DFT results

Task: estimate the DFT-r2SCAN result for ordered LaPt2Ga0.5Al0.5 (space group No. 164).
Answer: Bader partial charge averaged over La sites 1.65 e, Bader partial charge averaged over Pt sites -1.42 e, Bader partial charge averaged over Ga sites 0.55 e and Bader partial charge averaged over Al sites 1.85 e

Task: estimate the DFT-r2SCAN result for intermetallic NbMnNi2 (space group No. 123).
Answer: Bader partial charge averaged over Nb sites 0.99 e, Bader partial charge averaged over Mn sites 0.21 e and Bader partial charge averaged over Ni sites -0.60 e

Task: estimate the DFT-r2SCAN result for intermetallic Y2NiPt3In2 (space group No. 156).
Answer: Bader partial charge averaged over Y sites 1.79 e, Bader partial charge averaged over Ni sites -0.46 e, Bader partial charge averaged over Pt sites -1.35 e and Bader partial charge averaged over In sites 0.47 e

Task: estimate the DFT-r2SCAN result for MgRh3In2 (space group P4/mmm).
Answer: Bader partial charge averaged over Mg sites 1.59 e, Bader partial charge averaged over Rh sites -0.97 e and Bader partial charge averaged over In sites 0.66 e

Task: estimate the DFT-r2SCAN result for intermetallic Mg2Cu4Zn3 (space group No. 12).
Answer: Bader partial charge averaged over Mg sites 1.57 e, Bader partial charge averaged over Cu sites -0.58 e and Bader partial charge averaged over Zn sites -0.28 e

Q: What does DFT-r2SCAN give for barium palladium hafnium oxide (Ba2PdHfO6) (space group No. 225)?
A: The Bader partial charge averaged over Ba sites is 1.58 e, the Bader partial charge averaged over Pd sites is 1.54 e, the Bader partial charge averaged over Hf sites is 2.63 e and the Bader partial charge averaged over O sites is -1.22 e.

Q: What does DFT-r2SCAN give for intermetallic La2RhPd3In2 (space group No. 156)?
A: The Bader partial charge averaged over La sites is 1.52 e, the Bader partial charge averaged over Rh sites is -1.00 e, the Bader partial charge averaged over Pd sites is -0.86 e and the Bader partial charge averaged over In sites is 0.27 e.

Task: estimate the DFT-r2SCAN result for Fr2In2(Te4O10)(TeO3)2 (space group No. 2).
Answer: Bader partial charge averaged over Fr sites 0.92 e, Bader partial charge averaged over In sites 2.06 e, Bader partial charge averaged over Te sites 2.32 e and Bader partial charge averaged over O sites -1.24 e

Q: What does DFT-r2SCAN give for intermetallic Hf3Zr2In2 (space group No. 12)?
A: The Bader partial charge averaged over Hf sites is 0.32 e, the Bader partial charge averaged over Zr sites is 0.72 e and the Bader partial charge averaged over In sites is -1.19 e.

Q: What does DFT-r2SCAN give for intermetallic Ca2ZnAl6 (space group No. 12)?
A: The Bader partial charge averaged over Ca sites is 1.29 e, the Bader partial charge averaged over Zn sites is -1.12 e and the Bader partial charge averaged over Al sites is -0.24 e.

Q: What does DFT-r2SCAN give for chalcopyrite Ga0.5Al0.5N?
A: The Bader partial charge averaged over Ga sites is 1.63 e, the Bader partial charge averaged over Al sites is 2.48 e and the Bader partial charge averaged over N sites is -2.05 e.

Q: What does r2SCAN+U give for K2Cu3CoF12 (space group P-1)?
A: The Bader partial charge averaged over K sites is 0.92 e, the Bader partial charge averaged over Cu sites is 1.55 e, the Bader partial charge averaged over Co sites is 1.99 e and the Bader partial charge averaged over F sites is -0.71 e.

Q: What does DFT-r2SCAN give for strontium zinc silicide (Sr2ZnSi2) (space group No. 12)?
A: The Bader partial charge averaged over Sr sites is 1.34 e, the Bader partial charge averaged over Zn sites is -0.36 e and the Bader partial charge averaged over Si sites is -1.16 e.

Q: What does r2SCAN+rVV10 give for Ag5AuTe4 (space group C2/m)?
A: The Bader partial charge averaged over Ag sites is 0.20 e, the Bader partial charge averaged over Au sites is -0.31 e and the Bader partial charge averaged over Te sites is -0.17 e.

Q: What does r2SCAN+U give for strontium nickel niobium oxide (Sr2NiNbO6) (space group No. 87)?
A: The Bader partial charge averaged over Sr sites is 1.63 e, the Bader partial charge averaged over Ni sites is 1.50 e, the Bader partial charge averaged over Nb sites is 2.79 e and the Bader partial charge averaged over O sites is -1.26 e.

Q: What does DFT-r2SCAN give for YCoNiSi2 (space group I-4m2)?
A: The Bader partial charge averaged over Y sites is 1.73 e, the Bader partial charge averaged over Co sites is -0.53 e, the Bader partial charge averaged over Ni sites is -0.64 e and the Bader partial charge averaged over Si sites is -0.28 e.

Q: What does DFT-r2SCAN give for Y3AgSiS7 (space group No. 173)?
A: The Bader partial charge averaged over Ag sites is 0.22 e, the Bader partial charge averaged over Y sites is 2.05 e, the Bader partial charge averaged over Si sites is 2.71 e and the Bader partial charge averaged over S sites is -1.30 e.

Task: estimate the DFT-r2SCAN result for intermetallic Zr6VBi2 (space group No. 189).
Answer: Bader partial charge averaged over Zr sites 0.83 e, Bader partial charge averaged over V sites -1.62 e and Bader partial charge averaged over Bi sites -1.69 e

Q: What does r2SCAN+rVV10 give for Rb2VTe2S (space group No. 2)?
A: The Bader partial charge averaged over Rb sites is 0.80 e, the Bader partial charge averaged over V sites is 1.31 e, the Bader partial charge averaged over Te sites is -0.94 e and the Bader partial charge averaged over S sites is -1.03 e.

Task: estimate the DFT-r2SCAN result for intermetallic Ca2Au4Zn5 (space group No. 69).
Answer: Bader partial charge averaged over Ca sites 1.45 e, Bader partial charge averaged over Au sites -0.96 e and Bader partial charge averaged over Zn sites 0.19 e

Q: What does DFT-r2SCAN give for SrTiNi2 (space group P4/mmm)?
A: The Bader partial charge averaged over Sr sites is 1.13 e, the Bader partial charge averaged over Ti sites is 1.34 e and the Bader partial charge averaged over Ni sites is -1.23 e.

Task: estimate the DFT-r2SCAN result for intermetallic Y5ZnIn4 (space group No. 123).
Answer: Bader partial charge averaged over Y sites 1.41 e, Bader partial charge averaged over Zn sites -1.41 e and Bader partial charge averaged over In sites -1.40 e

Q: What does DFT-r2SCAN give for B2S3 (space group No. 9)?
A: The Bader partial charge averaged over B sites is 1.61 e and the Bader partial charge averaged over S sites is -1.07 e.

Q: What does DFT-r2SCAN give for intermetallic TiPd9Sn2 (space group No. 123)?
A: The Bader partial charge averaged over Ti sites is 1.60 e, the Bader partial charge averaged over Pd sites is -0.37 e and the Bader partial charge averaged over Sn sites is 0.86 e.

Q: What does DFT-r2SCAN give for Cs3NaNp2O9 (space group P-3m1)?
A: The Bader partial charge averaged over Cs sites is 0.86 e, the Bader partial charge averaged over Na sites is 0.91 e, the Bader partial charge averaged over Np sites is 2.87 e and the Bader partial charge averaged over O sites is -1.03 e.

Q: What does DFT-r2SCAN give for calcium nickel germanide (Ca2NiGe2) (space group No. 12)?
A: The Bader partial charge averaged over Ca sites is 1.35 e, the Bader partial charge averaged over Ni sites is -0.56 e and the Bader partial charge averaged over Ge sites is -1.07 e.

Q: What does DFT-r2SCAN give for intermetallic Pd8AuAl2 (space group No. 12)?
A: The Bader partial charge averaged over Pd sites is -0.46 e, the Bader partial charge averaged over Au sites is -0.21 e and the Bader partial charge averaged over Al sites is 1.96 e.

Task: estimate the DFT-r2SCAN result for yttrium zinc nitride (Y3ZnN) (space group No. 62).
Answer: Bader partial charge averaged over Y sites 1.51 e, Bader partial charge averaged over Zn sites -2.46 e and Bader partial charge averaged over N sites -2.07 e

Q: What does DFT-r2SCAN give for intermetallic Au4Ga2Sn5 (space group No. 12)?
A: The Bader partial charge averaged over Au sites is -0.90 e, the Bader partial charge averaged over Ga sites is 0.57 e and the Bader partial charge averaged over Sn sites is 0.50 e.

Q: What does DFT-r2SCAN give for gadolinium titanium oxide (Gd2Ti4O11) (space group No. 15)?
A: The Bader partial charge averaged over Gd sites is 2.24 e, the Bader partial charge averaged over Ti sites is 2.30 e and the Bader partial charge averaged over O sites is -1.25 e.

Q: What does DFT-r2SCAN give for intermetallic LaScAg2Sn2 (space group No. 156)?
A: The Bader partial charge averaged over La sites is 1.47 e, the Bader partial charge averaged over Sc sites is 1.55 e, the Bader partial charge averaged over Ag sites is -0.75 e and the Bader partial charge averaged over Sn sites is -0.76 e.

Task: estimate the DFT-r2SCAN result for intermetallic GaSn2 (space group No. 12).
Answer: Bader partial charge averaged over Ga sites -0.06 e and Bader partial charge averaged over Sn sites 0.03 e